Computed values

[ωB97X-D3(BJ)] product complex of the gas-phase silylation ScCp2Cl + SiH4 → Sc(SiH3)CpCl + CpH, singlet spin state: Sc-C bond length (bond that breaks during the reaction) = 2.65 angstrom, Mayer bond index of the Sc-C bond that the reaction cleaves = 0.86, H-Si bond length (bond that breaks during the reaction) = 3.22 angstrom, Mayer bond index of the H-Si bond that the reaction cleaves = 0.00, r(Sc–Si) for the bond made in the reaction = 2.68 angstrom, Sc-Si Mayer bond order (bond formed by the reaction) = 0.85